DFT results

| Compound | Symmetry | Theory | Enthalpy of formation [eV atom⁻¹] |
|---|---|---|---|
| Bi<sub>7</sub>O<sub>5</sub>F<sub>11</sub> | C2, #5 | rVV10 | -2.20 |